DFT results

* Be1 Cd1 Se2 [P4_12_12]: a search for surface states (r²SCAN+rVV10) theoretical reach of empty surface states into the gap 0.00 eV, theoretical reach of filled surface states into the gap 0.00 eV, theoretical part of the gap that surface states fill 0.00 eV
* ordered In0.5Al0.5P [Pmn2_1]: a search for surface states (r²SCAN) (remark: may differ on a face or cut of like energy) theoretical reach of empty surface states into the gap 0.30 eV, theoretical reach of filled surface states into the gap 0.00 eV, theoretical part of the gap that surface states fill 0.30 eV
* antifluorite magnesium methanide: a search for surface states (r²SCAN) theoretical reach of empty surface states into the gap 0.00 eV, theoretical reach of filled surface states into the gap 0.04 eV, theoretical part of the gap that surface states fill 0.04 eV
* As2 In6 S1 Se5 [P1]: a search for surface states (r²SCAN+rVV10) theoretical reach of empty surface states into the gap 0.00 eV, theoretical reach of filled surface states into the gap 0.00 eV, theoretical part of the gap that surface states fill 0.00 eV
* plumbous iodide [Fd-3m]: a search for surface states (r²SCAN+rVV10) (remark: may differ on a face or cut of like energy) theoretical reach of empty surface states into the gap 0.32 eV, theoretical reach of filled surface states into the gap 0.14 eV, theoretical part of the gap that surface states fill 0.45 eV
* Al1 In2 Mg3 P3 S1 Se2 [Pmc2_1]: a search for surface states (r²SCAN+rVV10) theoretical reach of empty surface states into the gap 0.00 eV, theoretical reach of filled surface states into the gap 0.00 eV, theoretical part of the gap that surface states fill 0.00 eV